Computed values

Conduction-band electrons in Rb2Se3 in Cmc2_1 was studied in r2SCAN+SOC (remark: The undoped crystal's own electrons and holes change the coefficient by 10 μV/K or more up to 10¹⁸ per cm³ at 900 K, and the second set's often at heavier doping and lower temperature too. Those values hang on the gap, and on giving electrons and holes the same relaxation time. r2SCAN usually makes a gap too narrow. HSE06 gives these bands a gap of 1.55 eV), where its Seebeck coefficient at 900 K (doping 1e+18 per cm³) equals -545 μV/K, its Seebeck coefficient at 900 K (doping 1e+19 per cm³) equals -415 μV/K, its Seebeck coefficient at 900 K (doping 1e+20 per cm³) equals -224 μV/K and its Seebeck coefficient at 900 K (doping 1e+21 per cm³) equals -62 μV/K.
Within HSE06+SOC, conduction-band electrons in K3LiP2O7 in C222_1 is found to have a Seebeck coefficient at 900 K (doping 1e+18 per cm³) of -552 μV/K, a Seebeck coefficient at 900 K (doping 1e+19 per cm³) of -355 μV/K and a Seebeck coefficient at 900 K (doping 1e+20 per cm³) of -170 μV/K.
Electrons in TaRhSn in F-43m was studied in r2SCAN+SOC (remark: The undoped crystal's own electrons and holes change the coefficient by 10 μV/K or more up to 10¹⁸ per cm³ at 900 K, and the second set's often at heavier doping and lower temperature too. Those values hang on the gap, and on giving electrons and holes the same relaxation time. HSE06 gives these bands a gap of 1.45 eV), where its Seebeck coefficient at 900 K (doping 1e+18 per cm³) equals -583 μV/K, its Seebeck coefficient at 900 K (doping 1e+19 per cm³) equals -421 μV/K, its Seebeck coefficient at 900 K (doping 1e+20 per cm³) equals -233 μV/K and its Seebeck coefficient at 900 K (doping 1e+21 per cm³) equals -107 μV/K.
Within HSE06+SOC, conduction-band electrons in cubic double perovskite Ba2YTaO6 is found to have a Seebeck coefficient at 900 K (doping 1e+18 per cm³) of -725 μV/K, a Seebeck coefficient at 900 K (doping 1e+19 per cm³) of -527 μV/K, a Seebeck coefficient at 900 K (doping 1e+20 per cm³) of -332 μV/K and a Seebeck coefficient at 900 K (doping 1e+21 per cm³) of -156 μV/K.
Within hybrid DFT (HSE06), conduction-band electrons in ErAgGe in P-62m is found to have a Seebeck coefficient at 900 K (doping 1e+18 per cm³) of -12 μV/K, a Seebeck coefficient at 900 K (doping 1e+19 per cm³) of -13 μV/K, a Seebeck coefficient at 900 K (doping 1e+20 per cm³) of -20 μV/K and a Seebeck coefficient at 900 K (doping 1e+21 per cm³) of -41 μV/K.
Conduction-band electrons in DyRh3Si2 in P6/mmm was studied in r2SCAN+SOC (remark: The undoped crystal's own electrons and holes change the coefficient by 10 μV/K or more up to 10²¹ per cm³ at 300 K, up to 10²¹ at 600 K and up to 10²¹ at 900 K, and the second set's often at heavier doping and lower temperature too. Those values hang on the overlap, and on giving electrons and holes the same relaxation time), where its Seebeck coefficient at 900 K (doping 1e+18 per cm³) equals -6 μV/K, its Seebeck coefficient at 900 K (doping 1e+19 per cm³) equals -6 μV/K, its Seebeck coefficient at 900 K (doping 1e+20 per cm³) equals -6 μV/K and its Seebeck coefficient at 900 K (doping 1e+21 per cm³) equals -8 μV/K.
Conduction-band electrons in Ba(BF4)F in Pmn2_1 was studied in r2SCAN+SOC, where its Seebeck coefficient at 900 K (doping 1e+18 per cm³) equals -583 μV/K, its Seebeck coefficient at 900 K (doping 1e+19 per cm³) equals -386 μV/K, its Seebeck coefficient at 900 K (doping 1e+20 per cm³) equals -202 μV/K and its Seebeck coefficient at 900 K (doping 1e+21 per cm³) equals -96 μV/K.
Electrons in Mg2ZrSnO6 in R3 was studied in r2SCAN+SOC, where its Seebeck coefficient at 900 K (doping 1e+18 per cm³) equals -721 μV/K, its Seebeck coefficient at 900 K (doping 1e+19 per cm³) equals -523 μV/K, its Seebeck coefficient at 900 K (doping 1e+20 per cm³) equals -331 μV/K and its Seebeck coefficient at 900 K (doping 1e+21 per cm³) equals -160 μV/K.